ordered AgGaSe1.5S0.5 in C2, Si_Ga defect by r²SCAN with HSE06 band edges → (+/0) CTL above the VBM 1.63 eV, (+/0) CTL below the CBM 0.02 eV
laurionite-type BaOHI, self-localized electron by r²SCAN+rVV10 (remark: no self-trapped carrier was found) → polaron binding energy 0.00 eV
ordered Hf0.5Zr0.5O2 in Pc, nearest-neighbor La_Hf–Si_Hf pair, chemically ordered alloy by HSE06 (remark: La_Hf–Si_Hf(-1) can rearrange into a lower defect; some electrons of La_Hf–Si_Hf(-3) may be the host's own) → (-/3-) CTL above the VBM 5.24 eV, (-/3-) CTL below the CBM 0.34 eV
VAgSrO4(101) surface in P21/m, terminated by O over 3 O, from the bulk band edges by HSE06 → E_vac − E_VBM 7.0 eV
Mg3Te2O6Cl2 in C2/m by r²SCAN+rVV10 → exfoliation energy 14.9 meV Å⁻², per-atom exfoliation energy 35 meV atom⁻¹, single-layer ionisation potential 6.85 eV
YbSn in P4/mmm, (001) surface, ending in half a plane of Yb over Sn by r²SCAN → work function Φ 2.6 eV
Al4GeO8 in C2/m, Mg_Al defect, 4i site at (0.24, 0, 0.64), under the growth conditions most favorable for the defect by r²SCAN with HSE06 band edges (remark: further charges may be stable) → ΔE_f(q = 0) with the Fermi energy at the VBM 1.59 eV, ΔE_f(q = -1) with the Fermi energy at the VBM 3.29 eV
MgP2O6 in C2/c, V_O defect, 8f lattice site located at 0.03, 0.38, 0.4 by r²SCAN with HSE06 band edges (remark: further charges may be stable) → (2+/+) CTL above the VBM 1.33 eV, (2+/+) CTL below the CBM 6.41 eV, (+/0) CTL above the VBM 2.03 eV, (+/0) CTL below the CBM 5.71 eV
AgAl0.75Ga0.25Se2 in I-42d, random alloy by r²SCAN → mean Al–Se NN distance 2.40 Å, mean Ga–Se NN distance 2.42 Å
Zn2Ge3O8 in C2/m, (110) surface, ending in O over O and Zn, from the bulk band edges by r²SCAN → E_vac − E_VBM 7.7 eV
ordered Sn0.75Ge0.25O2 in Immm, Ge_Sn defect, Wyckoff 4f, x = 0.25, y = 0.5, z = 0 by DD-RSH-CAM → full width at half maximum of the emission band at 300 K for electron capture at charge +1 0.77 eV
PdGeS3 in C2/m, Ge_Pd defect by r²SCAN+rVV10 with HSE06 band edges (remark: further charges may be stable) → full width at half maximum of the emission band at 300 K for electron capture at charge +1 0.23 eV
NbCrS5(101) surface in P21/m, terminated by S over S, S and S by r²SCAN+rVV10 → surface energy σ 0.4 J/m^2
Ag3SnP7 in P21/m, (100) surface, ending in Ag2Sn over 3 P, from the bulk band edges by r²SCAN → E_vac − E_VBM 5.0 eV
SnMg2S4 in Pnma, Li_Mg defect, 4c site (0.23, 0.25, 0.5) by r²SCAN with HSE06 band edges (remark: further charges may be stable) → (+/-) CTL above the VBM 0.79 eV, (+/-) CTL below the CBM 2.45 eV
TiN in Fm-3m, C interstitial migration, rock-salt by r²SCAN → 3D migration barrier 1.86 eV